DFT results

compound, symmetry, case, theory, remark, me* [m_0]
ordered Sn0.25Si0.75O2, "C2/m, #12", "biaxial ε∥ = +0.5%, (100) plane", GGA-PBE, -, 0.34
Ge2SSe, -, sheet, GGA-PBEsol, doubtful, 0.20
ordered Hf0.25Zr0.75O2, "Pmm2, #25", applied [100]–[010] shear of +4.5%, GGA-PBE, -, 0.81
Ba3Zr2O7, I4/mmm, -, r²SCAN, -, 0.54
Si2GeO6, "C2, #5", "biaxial ε∥ = +2.4%, (001) plane", rev-vdW-DF2, -, 0.53
Ga5P2As2Sb, "Imm2, #44", -, SCAN, -, 0.06
InMgBiH6, "P3m1, #156", -, r²SCAN, -, 0.50
HfZr2SnO8, Amm2, -, GGA-PBEsol, -, 0.53